Calculated properties

Calculations on c-[C(CH₃)(O)CHCCCH]* → CH₃C(O)CHCCCH* on Rh(100) with RPBE//rev-vdW-DF2 yield a forward activation barrier from the adsorbed reactant of 0.98 eV. Calculations on *Mo(NH₂)(PF₃) → *Mo(PF₃) + *NH₂ on β-Mo₂N(001) (Mo/N-terminated) with rev-vdW-DF2 (remark: this method missed its lab check; only an estimate, as no saddle converged; the top lies below the separated reactants or products) yield a forward activation barrier from the adsorbed reactant of 0.26 eV. Calculations on the reaction acac* → CH3C(CH)O* + CH3CO* on Co/Si-terminated CoSi2(110) (acac: acetylacetonate) with r²SCAN+rVV10//rev-vdW-DF2 (remark: the same calculation in rev-vdW-DF2 missed its lab check) yield a forward activation barrier from the adsorbed reactant of 0.64 eV. With r²SCAN+rVV10//rev-vdW-DF2, we obtain for SiH₂I₂(ad) → SiHI₂(ad) + H(ad) on NiSi(111) (Ni/Si-terminated) with dmap precoverage 1.9 nm⁻² (1.54 nm² cell, dmap: 1-dimethylamino-2-propoxide) (remark: the same calculation in rev-vdW-DF2 missed its lab check on clean surfaces' barriers; the layer has a lower arrangement that the search missed) a forward activation barrier from the adsorbed reactant of 0.06 eV and a transition-state energy referenced to the vapor-phase reactant of -0.96 eV. With optB88-vdW//rev-vdW-DF2, we obtain for the reaction Co(tmeda)Cl2* → Co(CH3N(CH2)CH2CH2N(CH3)CH3)Cl2* + H* on Co/Si-terminated CoSi(100) precovered with 3.8 I per nm² (1.56 nm² cell, tmeda: tetramethylethylenediamine) (remark: the same calculation in rev-vdW-DF2 missed its lab check on clean surfaces' barriers; the search may have missed a lower arrangement of the layer) a forward activation barrier from the adsorbed reactant of 1.49 eV. Calculations on the reaction Al(N(CH3)2)(dmap)* → Al(dmap)* + N(CH3)2* on Al-terminated NiAl(100) (dmap: 1-dimethylamino-2-propoxide) with rev-vdW-DF2 (remark: this method missed its lab check) yield a forward activation barrier from the adsorbed reactant of 0.75 eV. Calculations on the reaction H2O* → OH* + H* on Ir(111) precovered with 2.9 CH2CHCH2 per nm² (1.03 nm² cell) with r²SCAN+rVV10//rev-vdW-DF2 (remark: the same calculation in rev-vdW-DF2 missed its lab check on clean surfaces' barriers) yield a forward activation barrier from the adsorbed reactant of 0.57 eV and an Ea of the reverse step, with the products adsorbed apart as the reference of 0.80 eV. Calculations on the reaction Al(N(CH3)2)2(Cp)* → Al(N(CH3)2)2* + (Cp)* on Al/Cu-terminated θ-CuAl2(101) with r²SCAN+rVV10//rev-vdW-DF2 (remark: the same calculation in rev-vdW-DF2 missed its lab check; the surface itself rearranges; the saddle has no imaginary mode on a rigid slab) yield a forward activation barrier from the adsorbed reactant of 0.35 eV. Calculations on the reaction CH3CC* → CH2CC* + H* on Hf/N-terminated HfN(100) with rev-vdW-DF2 (remark: this method missed its lab check) yield a forward activation barrier from the adsorbed reactant of 1.06 eV. With rev-vdW-DF2, we obtain for decomposition of adsorbed RuH(PF₃)₂ to adsorbed RuH(PF₃) and adsorbed PF₃ on Al/Ru-terminated RuAl(110) (remark: this method missed its lab check) a forward activation barrier from the adsorbed reactant of 0.31 eV. With optB88-vdW//rev-vdW-DF2, we obtain for N₂O* → N₂* + O* on Ru(0001) at a TMM precoverage of 2.9 nm⁻² (1.02 nm² cell, tmm: trimethylenemethane) (remark: the same calculation in rev-vdW-DF2 missed its lab check on clean surfaces' barriers; the saddle has no imaginary mode on a rigid slab; the saddle is mainly another motion than the bond's breaking) a forward activation barrier from the adsorbed reactant of 0.21 eV, an Ea of the reverse step, with the products adsorbed apart as the reference of 2.81 eV, a transition-state energy referenced to the vapor-phase reactant of -0.83 eV and a transition-state energy relative to that on the clean surface, both referenced to the gas phase of 0.34 eV. Calculations on the reaction AlBrI3* → AlI3* + Br* on Al-terminated D023-ZrAl3(110) with r²SCAN+rVV10//rev-vdW-DF2 (remark: the same calculation in rev-vdW-DF2 missed its lab check; only an estimate, as no saddle converged; further bonds break past the saddle) yield a forward activation barrier from the adsorbed reactant of 0.64 eV. Calculations on the reaction SiHCl3* → SiCl3* + H* on Si-terminated Mo3Si(110) precovered with 16.3 O per nm² (1.35 nm² cell) with RPBE//rev-vdW-DF2 (remark: the surface itself rearranges; the layer rearranges into a lower form than its reference; counts from the reactant's rearranged layer; the top may be too high, as its layer is in a higher form than the reactant's; the search may have missed a lower arrangement of the layer; may include a further rebuilding of the surface; only an estimate, as no saddle converged; the reactant is unbound in this method, so this means little) yield a forward activation barrier from the adsorbed reactant of 1.48 eV. With optB88-vdW//rev-vdW-DF2, we obtain for the reaction AlCl* → Al* + Cl* on Al-terminated Ni2Al3(10-11) (remark: the same calculation in rev-vdW-DF2 missed its lab check; the saddle has no imaginary mode on a rigid slab) a forward activation barrier from the adsorbed reactant of 0.39 eV and a transition-state energy referenced to the vapor-phase reactant of -1.80 eV. Calculations on the reaction Ti(CH3)Cl3* → Ti(CH2)Cl3* + H* on Al-terminated Al3Ti(110) precovered with 7.1 CH3 per nm² (1.4 nm² cell) with rev-vdW-DF2 (remark: this method missed its lab check on clean surfaces' barriers; an adsorbed state may be short-lived; the layer has a lower arrangement that the search missed; the layer rearranges into a higher form than its reference, and a lower one may exist; the search may have missed a lower arrangement of the layer; the layer is metastable; a lower path may have been missed) yield a forward activation barrier from the adsorbed reactant of 1.95 eV. With optB88-vdW//rev-vdW-DF2, we obtain for the decomposition of CH₃O* into CH₃* and O* over the Mo/Si-terminated (110) facet of MoSi₂ in its tetragonal phase (remark: the same calculation in rev-vdW-DF2 missed its lab check) a forward activation barrier from the adsorbed reactant of 1.24 eV. With rev-vdW-DF2, we obtain for the elementary step H₂O* → OH* + H* on RuSi(110) (CsCl structure, Ru/Si termination) precovered with 13.4 O nm⁻² (periodic surface cell of 0.97 square nanometres) (remark: this method missed its lab check on clean surfaces' barriers; the surface itself rearranges; the layer has a lower arrangement that the search missed; the layer rearranges into a higher form than its reference, and a lower one may exist; may include a further rebuilding of the surface) a forward activation barrier from the adsorbed reactant of 1.14 eV. With r²SCAN+rVV10//rev-vdW-DF2, we obtain for the reaction CH3CH(CH3)OH* → CH3CH(CH2)OH* + H* on Mo(110) precovered with 2.7 CH2CHCH2 per nm² (1.12 nm² cell) (remark: the same calculation in rev-vdW-DF2 missed its lab check on clean surfaces' barriers) a forward activation barrier from the adsorbed reactant of 1.06 eV and a transition-state energy relative to that on the clean surface, both referenced to the gas phase of 0.72 eV. Calculations on the reaction CO2* → CO* + O* on Ni-terminated δ-Ni2Si(100) (axes b < a < c) precovered with 5.7 CO per nm² (periodic surface cell of 1.05 square nanometres) with rev-vdW-DF2 (remark: this method missed its lab check on clean surfaces' barriers; the layer rearranges into a higher form than its reference, and a lower one may exist) yield a forward activation barrier from the adsorbed reactant of 0.67 eV, an Ea of the reverse step, with the products adsorbed apart as the reference of 1.34 eV and a transition-state energy referenced to the vapor-phase reactant of 0.41 eV. Calculations on the reaction Al(CH3)3* → Al(CH3)2* + CH3* on Al-terminated γ-TiAl(110) precovered with 17.5 Al per nm² (1.37 nm² cell) with RPBE//rev-vdW-DF2 (remark: an adsorbed state may be short-lived) yield a forward activation barrier from the adsorbed reactant of 0.01 eV and an Ea of the reverse step, with the products adsorbed apart as the reference of 0.23 eV. With r²SCAN+rVV10//rev-vdW-DF2, we obtain for the reaction SiH3N(CH3)2* → SiH2N(CH3)2* + H* on Si-terminated C54-TiSi2(111) precovered with 3.9 (Cp) per nm² (periodic surface cell of 1.82 square nanometres) (remark: the same calculation in rev-vdW-DF2 missed its lab check on clean surfaces' barriers; it may split as it lands; the layer has a lower arrangement that the search missed; getting through the layer probably has a higher barrier) a forward activation barrier from the adsorbed reactant of 0.51 eV. With r²SCAN+rVV10//rev-vdW-DF2, we obtain for Al(CH₃)ClI* → Al(CH₃)Cl* + I* on Al/Cu-terminated η2-CuAl(001) (axes b < c < a) (remark: the same calculation in rev-vdW-DF2 missed its lab check) a forward activation barrier from the adsorbed reactant of 0.54 eV and a transition-state energy referenced to the vapor-phase reactant of -1.76 eV. Calculations on the reaction CH* → C* + H* on Si-terminated tetragonal WSi2(112) precovered with 4.8 Cl per nm² (periodic surface cell of 1.24 square nanometres) with rev-vdW-DF2 (remark: this method missed its lab check on clean surfaces' barriers; the surface itself rearranges) yield a forward activation barrier from the adsorbed reactant of 1.83 eV, an Ea of the reverse step, with the products adsorbed apart as the reference of 0.62 eV and a transition-state energy relative to that on the clean surface, both referenced to the gas phase of 0.01 eV.